DFT results

According to HSE06 with spin–orbit coupling, electrons as charge carriers in Mg2SnSiN4 in I-42m has a 300 K Seebeck coefficient when doped to 1e+18 carriers per cubic centimeter of -323 uV/K, a 300 K Seebeck coefficient when doped to 1e+19 carriers per cubic centimeter of -144 uV/K and a 300 K Seebeck coefficient when doped to 1e+20 carriers per cubic centimeter of -39 uV/K.